Within rev-vdW-DF2, BHN(C(CH3)(NCH3))(CH3) on a (111)-oriented Rh surface (remark: some starts fell apart, so it may be short-lived) is found to have a d(B_ads–Rh_surf), shortest of 2.07 Å, a d(H_ads–Rh_surf), shortest of 1.77 Å, a d(N_ads–Rh_surf), shortest of 2.06 Å, a d(C_ads–Rh_surf), shortest of 2.09 Å, a B–H bond length in the adsorbate of 1.35 Å and a B–N bond length in the adsorbate of 1.47 Å.